Simulation summary

* Ti₅Al₂C₃ (No. 166), r2SCAN-relaxed structure: r²SCAN Sharvin conductance per unit area through the (0001) plane 0.144 ×10¹⁵ S/m², Sharvin conductance per unit area through the (101̄0) plane 0.487 ×10¹⁵ S/m², Sharvin conductance per unit area through the (112̄0) plane 0.465 ×10¹⁵ S/m², Sharvin conductance per unit area through the (101̄1) plane 0.486 ×10¹⁵ S/m²
* TiNiSi-type LaPdSn, r2SCAN-optimized geometry with lattice parameters b < a < c: LAK Sharvin conductance per unit area through the (001) plane 0.295 ×10¹⁵ S/m², Sharvin conductance per unit area through the (100) plane 0.316 ×10¹⁵ S/m², Sharvin conductance per unit area through the (010) plane 0.454 ×10¹⁵ S/m², Sharvin conductance per unit area through the (110) plane 0.416 ×10¹⁵ S/m², Sharvin conductance per unit area through the (101) plane 0.321 ×10¹⁵ S/m², Sharvin conductance per unit area through the (011) plane 0.428 ×10¹⁵ S/m²